Al(N(CH3)2)3 adsorbed on Al-terminated RuAl(100) precovered with 5.0 Cl per nm², A = 1.61 nm² by RPBE//rev-vdW-DF2 (remark: the same calculation in rev-vdW-DF2 missed its lab check on clean surfaces) → adsorption energy (negative if bound) -1.11 eV
HfN (hafnium nitride) in Fm-3m, vacancy-mediated migration of Ga, on the Hf sublattice, in a pair with one Hf vacancy by optB86b-vdW on r2SCAN geometries (remark: the same calculation in r2SCAN missed its lab check) → activation energy of diffusion at a fixed vacancy concentration 3.28 eV
β-Si3N4(0001) surface terminated with 6.0 F and 6.0 NH per nm², ligand transfer F* + AlCl(CH3)2 → Cl* + AlF(CH3)2, which hands Cl to a top Si atom (originally bonded to 3 N and 1 F), cell area 1.50 nm² by r2SCAN+rVV10 → zero-point correction to the activation barrier (from the adsorbed state) -0.01 eV, zero-point correction to the transition-state energy (relative to the separated reactants) 0.03 eV, zero-point correction to the adsorption energy before reaction 0.04 eV, zero-point correction to the reaction energy (from the separated reactants to the separated products) -0.02 eV
polar Pca2₁ Hf0.5Zr0.5O2 with cation-site Ga and anion-site F fractions of 3.12% and 1.56% respectively, mechanically free, single Zr16Hf15GaO63F SQS, monodomain, long axis as 1, polarization as 3, sign of P taken from the fluorite reference by HSE06 (remark: not checked against measurements) → elastic constant C44 88 GPa, elastic constant C55 79 GPa, elastic constant C66 121 GPa
C2H5 on I/Mo(110) at an I precoverage of 5.3 atoms/nm², A = 1.12 nm² by r2SCAN+rVV10//rev-vdW-DF2 (remark: the same calculation in rev-vdW-DF2 missed its lab check on clean surfaces) → formation energy (against CH4(g) and H2(g)) 1.26 eV, change in adsorption energy from the clean surface (positive if weaker) 0.88 eV
decomposition of surface-bound HCHO to surface-bound CH2 and O on Ru(0001) with 11.8 coadsorbed F atoms per nm², A = 1.02 nm² by r2SCAN+rVV10//rev-vdW-DF2 (remark: the same calculation in rev-vdW-DF2 missed its lab check on clean surfaces' barriers; the barrier may be far too high, as the path may not begin at the reactant's lowest pose) → activation barrier from the adsorbed reactant 2.12 eV, reverse activation barrier from the separately adsorbed products 1.57 eV, energy of the transition state relative to the gas-phase reactant 0.84 eV, energy of the transition state less that on the clean surface, both relative to the gas 1.56 eV
Mo3Si in Pm-3n, free-standing 1.12 nm thick (110) film, 13 atomic layers, both faces Si-terminated, 300 K, current along [1-10] by PBEsol on rescaled r2SCAN geometries (remark: not checked against measurements) → ballistic conductance per width (Fermi level shifted by -0.2 eV) 5.89 G₀/nm, ballistic conductance per width (Fermi level shifted by -0.1 eV) 6.06 G₀/nm, ballistic conductance per width (Fermi level shifted by +0.1 eV) 6.45 G₀/nm, ballistic conductance per width (Fermi level shifted by +0.2 eV) 7.10 G₀/nm
shorted Hf0.5Zr0.5O2-based FeCAP (Pca21 phase, (001) orientation) with Rh(001) electrodes, 8 cation planes in the ordered alloy film, lattice mismatch taken up by straining the fcc rhodium, sharp-interface monodomain model, polarization relative to the cubic fluorite parent by PBEsol with a finer k-mesh on r2SCAN+rVV10 geometries (remark: the same calculation in r2SCAN+rVV10 missed its lab check; the electrode is strained by up to 6.2%; an electrode reconstructed; includes any change in the interface's bonding) → change in the electron barrier on polarization switching (pointing away from the electrode minus toward it) -0.65 eV
amorphous SiO2 surface model (OH coverage = 4.1 nm⁻²), band of the Si-O stretch of OH bonded to Si (mixed with the motion of the slab's own bonds; one mode per cell) at the reacting site before the step O-H* + O-Hf(OMe)3* → (O)2Hf(OMe)2* + MeOH (earlier: Hf(OMe)4 monomer binds at O-H and loses OMe as MeOH), simulation cell of 1.5 nm² by PBEsol (remark: not checked against measurements; one small patch, and a learned potential made the glass; rough, from few k-points) → infrared intensity (per cell, summed over both in-plane directions) 770 km/mol
monoclinic hafnium oxide, Hf-site Si neighboring Hf-site W, charge +1, spin 1/2, about C1 symmetry, nucleus: Hf with 7 O at 2.04 to 2.25 Å, 3.42 Å from the atom with the most spin by HSE06 (remark: hardly checked against measurements for such a metal; the isotropic part lacks core polarization) → principal ¹⁷⁷Hf hyperfine value (smallest in size) 13.0 MHz, principal ¹⁷⁷Hf hyperfine value (middle in size) 13.5 MHz, principal ¹⁷⁷Hf hyperfine value (largest in size) 14.6 MHz
O vacancy with added 2 F near the interface of HfO2/SiO2 on Si(001) (model 2), d = 0.0 Å into Si, interface 1: upper Si(001)/SiO2 by r2SCAN (remark: one site in one model; not checked against measurements) → binding energy (positive if bound) relative to 2 separate atoms of interstitial F 6.6 Å into the Si (Fermi level at the VBM of Si) 3.46 eV, binding energy (positive if bound) relative to 2 separate atoms of interstitial F 6.6 Å into the Si (Fermi level at mid-gap of Si) 4.22 eV, binding energy (positive if bound) relative to 2 separate atoms of interstitial F 6.6 Å into the Si (Fermi level at the CBM of Si) 4.44 eV
dimerized Ge(100) (2×1) with a monolayer of Cl, one on each dimer atom, C atom (in C8H24HfN4; bonded to 3 H and N; C-N 1.45 Å; one of 6 alike) of reacted Hf(NMe2)4 (turned into C8H24ClHfN4 (with Cl from the slab, on Ge)), adsorbate coverage of 0.78 per nm² by r2SCAN+rVV10 (remark: other products may be lower) → shortest bond length C-H 1.09 Å, longest bond length C-H 1.10 Å, height above the adsorbate-free surface's top heavy atom 3.5 Å